Q: What does DFT-r2SCAN give for an O atom (bonded to 2 In and 1 Ga; 3.37 Å from the defect) at an O vacancy (charge +2; the missing O was bonded to 3 In; nearest metals In at 2.3 Å, In at 2.5 Å, In at 2.7 Å, Ga at 3.2 Å and Ga at 3.6 Å) in low-density non-crystalline InGaZnO4 (mass density 4.75 g/cm³) (remark: not checked against measurements; a learned potential made the glass; without the cell's charged background, about 0.2 eV higher per unit of positive charge; with the core hole its sign may differ)?
A: The initial-state O 1s core-level binding energy shift relative to the O average in the defect-free film is -0.43 eV and the ΔEB(O 1s, initial state) with respect to the same site in the defect-free cell is 0.14 eV.